Computed values

Cs2SnCl4Br2 (100) surface in I4/mmm, No. 139, 11.3 Å film; LDA (remark: doubtful: it includes the strain energy of another functional's geometry); γ_surf: 0.16 J m⁻²
Ti6Pb2O (10-10) surface in P-3m1, No. 164, 5.1 Å film; HSE06 (remark: doubtful: it includes the strain energy of another functional's geometry); γ_surf: 1.40 J m⁻²